Calculated properties

We ran r²SCAN on the Σ73 (11 -3 4)[11-2] symmetric tilt grain boundary in bcc Mo and found that its shortest Mo-Mo distance is 2.52 Å.
When the Σ5 (210)[001] symmetric tilt grain boundary in C11b MoSi2 is calculated with r²SCAN, the shortest Mo-Mo distance is 2.94 Å, the shortest Mo-Si distance is 2.45 Å and the shortest Si-Si distance is 2.47 Å.